We ran DFT (r2SCAN) on IrLaSr (P3m1) and found that its electrical resistivity at 300 K is 43.5 μΩ·cm.

When wurtzite MgTe ([11-20], [1-100] shear strain component = +3%) is calculated with HSE06+BSE, the index of refraction at 589 nm (excitons included) is 2.744.

When InMnNO (Pmc2_1) is calculated with r2SCAN+rVV10 (remark: not the ground state), the net spin moment is 1.23 μ_B/atom.

When BaClBr (Pnma) is calculated with DFT-PBEsol, the cell volume per atom is 32.3 A^3/atom.

We ran DFT-PBEsol on Ag5Mg (F-43m) and found that its cell volume per atom is 18.3 A^3/atom.

We ran SG4 on AlGa2N2As (P3m1) (at 4 GPa) and found that its calculated energy gap is 0.00 eV.

We ran TPSS on CuV2CS2 (P3m1) and found that its formation energy is -0.61 eV atom⁻¹.

When Pd4Se (P-42_1c) (-1% biaxial strain parallel to (001)) is calculated with DFT-PBEsol, the lowest zone-center optical phonon frequency (negative if imaginary) is 69.56 cm-1.